Computed values

HSE06@PBE predicts that LaSbIn<sub>2</sub>O<sub>6</sub> in No. 164 (at a pressure of 6 GPa) has a calculated E<sub>g</sub> of 1.65 eV.
BLYP gives NaHMn<sub>2</sub>O<sub>5</sub> in No. 8 (remark: not the ground state) a calculated E<sub>g</sub> of 0.00 eV.